MACE-MPA-0 (machine-learned potential) gives a neutral C vacancy in Y₂PtNiC (space group P4/mmm) (30-atom supercell, referenced to the pure elements) an energy of formation of 0.60 eV.
MACE-MPA-0 (machine-learned potential) gives a neutral Nb-on-K antisite (site 2 of 2) in K₃TiNb₂O₉ (space group P3̄m1) (30-atom supercell, referenced to the pure elements) an energy of formation of -1.85 eV.
PET-OMAD-S+D3(BJ) (machine-learned potential) predicts that a neutral Te vacancy (site 6 of 6) in CdZn₃STe₃ (space group Pm) (32-atom supercell, referenced to the pure elements) has an energy of formation of 3.16 eV.
optPBE-vdW gives a neutral Ag vacancy in Mg3La4Ag (space group P4/mmm) (32-atom cell, from the pure elements) (remark: doubtful: it includes the strain energy of another functional's geometry) an energy of formation of 1.39 eV.